Computed values

| formula | functional | result |
|---|---|---|
| pseudomorphic Al on TiN(111), with a full layer of O in the places of the next N | r2SCAN+rVV10 | biaxial misfit strain (positive if stretched) (against its own fcc (111)) 5.9 % |
| coherently strained Ta film on bare TaC(100) | r2SCAN+rVV10 | biaxial misfit strain (positive if stretched) (against its own bcc (100)) -4.4 % |
| pseudomorphic W on bare c-TaN(100) | r2SCAN+rVV10 | biaxial misfit strain (positive if stretched) (against its own bcc (100)) -1.9 % |
| pseudomorphic Os on Ag(111) | r2SCAN+rVV10 | biaxial misfit strain (positive if stretched) (against its own hcp (0001)) 5.6 % |
| pseudomorphic Re film on monolayer MoS2 | r2SCAN+rVV10 | biaxial misfit strain (positive if stretched) (against its own hcp (0001)) 15.3 % |
| pseudomorphic Rh on TiN(111) with 1 ML O in place of the next N layer | r2SCAN+rVV10 | biaxial misfit strain (positive if stretched) (against its own fcc (111)) 11.5 % |
| pseudomorphic Nb/Al(100) | r2SCAN+rVV10 | biaxial misfit strain (positive if stretched) (against its own bcc (100)) -14.4 %; biaxial misfit strain (positive if stretched) (against fcc (100) at the same volume per atom) -3.9 % |
| pseudomorphic Al/Pd(110) | r2SCAN+rVV10 | biaxial misfit strain (positive if stretched) (against its own fcc (110)) -2.5 % |